{"formula": "HfZr₂TiO₈", "sg": "C222", "case": "[100] axis strained uniaxially by -1%", "xc": "r2SCAN meta-GGA", "calculated energy gap [eV]": 3.46}
{"formula": "ScTaO₄ (scandium tantalate)", "sg": "Cmmm", "case": "ε_biax = -2.4% in the (001) plane", "xc": "DFT (PBE)", "a [Å]": 6.559, "b lattice parameter [Å]": 6.774, "length of lattice vector c [Å]": 3.184, "ρ_calc [g/cm3]": 6.806, "average nearest-neighbor distance [Å]": 1.996, "shortest center-to-vertex distance in the O coordination polyhedron [Å]": 1.944}
{"formula": "SnSiO₄", "sg": "P6̄m2", "xc": "PET-OMat-S (machine-learned potential)", "cell volume per atom [Å³/atom]": 22.8}
{"formula": "Tl₂InSbS₄", "sg": "P4̄2m", "xc": "DFT (PBE)", "reciprocal of the direction-averaged inverse hole effective mass [m₀]": 0.647, "configurational energy (I4̄2m ordering taken as zero) [meV atom⁻¹]": 0.397}
{"formula": "MnCoPt3Ni3", "sg": "P-4m2", "xc": "DFT (PBEsol)", "density of states within about 0.2 eV of the Fermi energy [states/eV per atom]": 1.320, "DOS spin polarization near E_F [%]": -48.39, "largest atomic spin magnetic moment [μB]": 3.060}
{"formula": "PbSeO₃ (lead selenite)", "case": "2D sheet, +0.75% equibiaxial in-plane strain", "xc": "DFT (PBEsol)", "EA [eV]": 2.29}
{"formula": "AuIn₂Sn₂", "sg": "Aea2", "case": "ε_biax = +4.5% in the (001) plane", "xc": "DFT (PBEsol)", "density of states within about 0.2 eV of the Fermi energy [states/eV per atom]": 0.382, "mean biaxial stress (tension positive) [GPa]": 1.234}
{"formula": "rock-salt zirconium carbide", "sg": "Fm3̄m", "xc": "DFT (PBE)", "bulk modulus B [GPa]": 225, "experiment": "bulk modulus 223.1 GPa (rock salt, single crystal, from stiffness constants)"}
{"formula": "LuScTaNbO₈", "sg": "P2", "case": "ε_biax = +4.5% in the (010) plane", "xc": "DFT (PBEsol)", "cell volume per atom [Å³/atom]": 12.5}
{"formula": "AgCuSn", "sg": "I4/mmm", "xc": "DFT (PBEsol)", "lowest optical phonon frequency at Γ (imaginary shown as negative) [1/cm]": 68.35}
{"formula": "PbTiO3", "sg": "Pm-3m", "case": "at 5 GPa", "xc": "DFT-LDA", "calculated smallest direct gap [eV]": 1.470}
{"formula": "Gd₂MnGa₈", "sg": "P4/mmm", "xc": "PBE+U", "ΔH_f [eV/atom]": -0.40}
{"formula": "Fe2Co3Ni3", "sg": "Pmc21", "case": "+1.8% shear strain between [001] and [010]", "xc": "MACE-MPA-0 (machine-learned potential)", "strain energy per atom [meV atom⁻¹]": 0.560, "σ_shear [GPa]": 0.891}
{"formula": "MnCoF₄", "sg": "Cmmm", "case": "+1.6% strain along the [100] axis, no transverse cell relaxation", "xc": "DFT (PBEsol)", "magnetic moment per atom [μ_B/atom]": 0.33}
{"formula": "Fe₂AgCo", "sg": "Cmmm", "case": "using the Fe₂RhCo cell parameters", "xc": "DFT (PBEsol)", "calculated energy gap [eV]": 0.00}
{"formula": "MnZnO₃", "sg": "R32", "case": "ε_biax = -3% in the (0001) plane", "xc": "DFT-LDA", "largest atomic spin magnetic moment [μB]": 2.443}